Simulation summary

FeB-type titanium monosilicide [Pnma] by r2SCAN-L => volume 14.7 Å³/atom